CrMn2Cl6 in C2/m
functional: r2SCAN+rVV10
mean bond length between the Cl site and its 3 nearest neighbours: 2.532 Å